Calculated properties

Formula	Space group	Case	Functional	Remark	Result
gaseous methylhydrazine (MeNHNH2)	-	N atom (bonded to 2 H and N), free molecule	r2SCAN+rVV10	-	shortest bond length N-H 1.01 Å; longest bond length N-H 1.02 Å; bond length N-N 1.43 Å
MgO	Fm$\bar{3}$m, no. 225	Nb$_{\mathrm{Mg}}$ defect, defect charge of +3	HSE06 (partly with r2SCAN force constants) + T-matrix	not checked against measurements; the defect's scattering is probably a little low; a weak resonance can come from the cell's size	resonant phonon-scattering frequency 4.7 THz
Ge dangling bond bonded to two Si atoms and one Ge atom near the interface between SiO$_2$ and fully relaxed Si$_{0.25}$Ge$_{0.75}$(001)	-	1.4 Å into the Si0.25Ge0.75 from interface 1, total charge 0, reaction: Ge• + HF → Ge-F + H	HSE06 + transition-state theory with a kT/h prefactor	one path at one site in one model; the released atom ends up bonded, not free; not checked against measurements	log10 of the zero-point-corrected forward rate per second (at 125 °C) -6.4; log10 of the zero-point-corrected forward rate per second (at 400 °C) 1.7; log10 of the zero-point-corrected reverse rate per second (at 125 °C) -2.0; log10 of the zero-point-corrected reverse rate per second (at 400 °C) 4.3
perovskite SrTiO3	-	(111) film clamped to the lattice of SrVO3, space group P-1, pseudocubic axes a ≤ b ≤ c, single domain at 0 K and fixed strain	DFT-LDA	the same calculation in r2SCAN+rVV10 missed its lab check; omits the quantum motion that keeps real SrTiO3 non-polar	permittivity between fields of ±1 MV/cm (normal to the film) 176; polarization induced by 1 MV/cm (normal to the film) 15.47 μC/cm²; energy density stored at 1 MV/cm (normal to the film) 6.89 J/cm³
the gas-phase dissociation As(OEt)3⁻ → As(OEt)2⁻ + OEt	-	-	ωB97M-V//ωB97X-D3(BJ)	not checked against measurements; a structure keeps a stray imaginary mode; the ion is at best metastable	dissociation energy at 0 K 2.00 eV
CCHCHCCHC(C)O* on Rh(211)	-	-	rev-vdW-DF2	-	shortest bond from adsorbate C to surface Rh 1.95 Å; shortest bond from adsorbate O to surface Rh 2.11 Å; longest C-C bond length within the adsorbate 1.48 Å; C-O bond length within the adsorbate 1.30 Å
dissociation of TeBr$_3$⁻ into TeBr$_2$ and Br⁻ in the gas phase	-	-	ωB97M-V//ωB97X-D3(BJ)	not checked against measurements	dissociation energy at 0 K 1.56 eV
Si(100)-(2×1), with one H on each dimer atom	-	etch step (*Si)2(*SiH)GeH + F2(g) → (*Si)2GeHF + *SiHF (F2 breaking the Ge-Si dimer bond; Ge in place of the reacting Si atom), 1.18 nm² cell	r2SCAN+rVV10	-	zero-point correction to the reaction energy (from the separated reactants to the product) 0.08 eV
wurtzite GaN with Ca on 16.7% of the cation sites and Ti on 16.7% of the cation sites	-	(0001) film at +2% biaxial strain, one quasi-random Ga32Ca8Ti8N48 cell	GGA-PBEsol	not checked against measurements	longitudinal sound speed along c at open circuit 6.62 km/s
reaction Ir(EtCp)(cod)* → Ir(cod)* + (EtCp)* on Ir(111)	-	cod: 1,5-cyclooctadiene	r2SCAN+rVV10//rev-vdW-DF2	this method puts whole depositions too far uphill	reaction energy (each species adsorbed separately) -3.20 eV
Ge(100)-(2×1) with the dangling bond of each dimer atom saturated by H	-	band of the antisymmetric C-H stretch of CH3 bonded to N (the higher in wavenumber of 2 such; 3 modes per cell) at the reacting site after the step Ge-H* + Hf(NMe2)4 → Ge-Hf(NMe2)3* + HNMe2, computational cell 1.3 nm² in area	r2SCAN+rVV10	the product may have lower forms	mean length of the stretching bonds 1.093 Å; Cartesian force constant between the bond's two atoms (along the bond) 29.7 eV/Å²
F interstitial in amorphous In-Zn-O (In:Zn = 2:1)	-	site where it relaxes to a fluoride ion in the -1 charge state, F coordinated to two Zn (1.98, 1.98 Å) and one In (2.46 Å), Fermi level at the CBM, referenced to ½F$_2$	DD-PBE0	a learned potential made the glass; not checked against measurements; one site in one model	formation energy (charge -1) -2.94 eV